DFT results

At the PBEsol at r2SCAN's lattice level, Ga on As's site next to interstitial Li in zinc-blende GaAs (space group F-43m) (charge 0, Cs but nearly C3v symmetry) shows a smallest bond length r(Li–Ga) at the defect centre (64-site cell, one-point Brillouin-zone sampling) of 2.479 Å.